Calculated properties

crystal, space group, case, method, remark, substitution energy [eV]
ZrTi2H3, Pm, "V substituting for Ti (site 2 of 2), 1 in 8", SevenNet-l3i5 (machine-learned potential), -, 0.86
Ti2CSn MAX phase, -, "substitutional niobium impurity at the titanium site, under +1.6% of biaxial strain in the (0001) plane (on the ordered crystal's own axes), 1 in 16", r2SCAN, doubtful, 0.56
rhombohedral In4GaAs5, No. 160, "substitutional tellurium impurity at the arsenic site (site 3 of 5), 1 in 20", revTPSS, doubtful: it includes the strain energy of another functional's geometry, 0.18
chalcopyrite-type ZnSnSb2, -, "substitutional germanium impurity at the antimony site, 1 in 16", r2SCAN, doubtful, 0.58